α-cesium tetraiodocadmate (#11) was studied in r²SCAN+rVV10, where its elastic constant (C11) equals 17.3 GPa, its elastic constant (C12) equals 4.7 GPa, its elastic constant (C13) equals 7.6 GPa, its elastic constant (C22) equals 20.1 GPa, its elastic constant (C23) equals 5.5 GPa and its elastic constant (C33) equals 22.7 GPa.